Simulation summary

## NaCl-type LiBr
the RPA on two polymorphs (on r2SCAN's orbitals) results
energy above the other structure by the RPA: 4 meV per atom